Calculated properties

When Al0.61Mg0.23B0.16O0.594N0.527 glass is calculated with r2SCAN+rVV10 (remark: a learned potential made the glass), the high-frequency dielectric constant ε∞ is 3.37 and the static dielectric constant (electronic + ionic) is 8.88.
We ran r2SCAN with HSE06's shift on Zr0.51Hf0.49O1.128N0.581 glass (remark: a learned potential made the glass) and found that its calculated Tauc gap energy ET is 3.380 eV and its refractive index at a wavelength of 633 nm is 2.448.